PET-OMat-S (machine-learned potential) gives Mg7V [No. 139] (remark: doubtful) an isotropic shear modulus μ (Hill approximation) of 16.24 GPa, an E_Hill of 43.66 GPa, a polycrystalline Poisson's ratio ν (Hill average) of 0.344, a polycrystalline P-wave velocity of 5.662 km s⁻¹, a transverse sound velocity vt of the polycrystalline aggregate of 2.762 km s⁻¹ and a Debye temperature from elastic wave velocities of 332.0 K.

r2SCAN predicts that Ni2InBi [No. 31] (uniaxial ε_[010] = +3.6%, ε⊥ = 0) has a theoretical Eg of 0.00 eV.

PBE predicts that NdNi2Ge2 [I4/mmm] has a ΔHf of -0.64 eV atom⁻¹.

PBE gives ordered Sn0.25Si0.75O2 [No. 12] (+1.5% shear deformation between [100] and [010]) an average electron effective mass of 0.35 mₑ.

HSEsol gives Ba2SnPbO6 [No. 123] (pressure: 2.5 GPa) (remark: doubtful: the step to a band edge, which was taken from another method's bands, may not hold here) a theoretical Eg of 0.75 eV.

PBEsol+D3(BJ) predicts that Hg5S2Se2Te [C222] (remark: doubtful: it includes the strain energy of another functional's geometry) has a ΔHf of -0.17 eV atom⁻¹.

LDA predicts that In6P5As [C222] (-0.8% biaxial strain in the (001) plane) has a volume of 25.2 A^3/atom.

PBEsol gives LaYAl2O6 [P4/mmm] an elastic tensor component C33 of 376.0 GPa, an elastic tensor component C44 of 153.2 GPa, a polycrystalline Poisson's ratio ν (Hill average) of 0.226, a polycrystalline P-wave velocity of 8.098 km s⁻¹, a transverse sound velocity vt of the polycrystalline aggregate of 4.819 km s⁻¹ and a Debye temperature from elastic wave velocities of 729.2 K.